Formula, Symmetry, Case, Method, Remark, Result
wolframite-type gallium tantalate, -, "Pd(Ta), 1 in 4", DFT (PBEsol), -, total spin magnetic moment of the cell 1 μ_B; largest local spin magnetic moment μ_spin 0.215 μ_B
rhombohedral InRhF6, "R-3, no. 148", "Co(Rh), 1 in 4", mTASK, -, total spin magnetic moment of the cell 4 μ_B; largest local spin magnetic moment μ_spin 3.270 μ_B
triclinic HSbS2, "P-1, no. 2", "neutral V(Sb), 32-atom cell", r2SCAN meta-GGA, -, total spin magnetic moment of the cell 1 μ_B; largest local spin magnetic moment μ_spin 0.178 μ_B
WZ indium(III) phosphide, -, "Mo(In), 1 in 18", vdW-DF2, -, total spin magnetic moment of the cell 1.002 μ_B; largest local spin magnetic moment μ_spin 0.662 μ_B
In2Al2NP3, Pmm2, "C substituting for P (site 1 of 2), 1 in 12", r2SCAN meta-GGA, "doubtful: the moment doesn't fit the electron count, so bands are partly filled on this k-mesh", total spin magnetic moment of the cell 0.724 μ_B; largest local spin magnetic moment μ_spin 0.101 μ_B
orthorhombic CaPbTi2O6, "Amm2, no. 38", "neutral Ti(Ca), 40-atom cell", OFR2, "doubtful: the moment doesn't fit the electron count, so bands are partly filled on this k-mesh", total spin magnetic moment of the cell 1.333 μ_B; largest local spin magnetic moment μ_spin 0.929 μ_B
monoclinic tantalum tetrachloride, "C2/m, no. 12", "neutral V(Cl) (site 2 of 3), 40-atom cell", r²SCAN+D3(BJ), -, total spin magnetic moment of the cell 1 μ_B; largest local spin magnetic moment μ_spin 0.123 μ_B
cubic MgV4S8, "F-43m, no. 216", "P(S) (4-fold site), 1 in 32", r²SCAN+rVV10, -, total spin magnetic moment of the cell 23 μ_B; largest local spin magnetic moment μ_spin 1.506 μ_B
Ga2TeSe, P-6m2, "neutral Ga vacancy (next to 1 Ga and 3 Se), 32-atom cell", DFT-LDA, "doubtful: the moment doesn't fit the electron count, so bands are partly filled on this k-mesh", total spin magnetic moment of the cell 0.514 μ_B; largest local spin magnetic moment μ_spin 0.051 μ_B
Ba3SiO5, I4/mcm, "Mo substituting for Si, 1 in 4", r²SCAN+D3(BJ)-ATM, -, total spin magnetic moment of the cell 2 μ_B
hexagonal RuIr3Co3, "P63/m, no. 176", "neutral V(Ru), 28-atom cell", HISS, doubtful, total spin magnetic moment of the cell 38.08 μ_B
cryolite-type sodium hexafluorovanadate(III), -, "Hg(Na) (7-fold site), 8.33% Hg", DFT (PBEsol), -, total spin magnetic moment of the cell 7 μ_B; largest local spin magnetic moment μ_spin 1.421 μ_B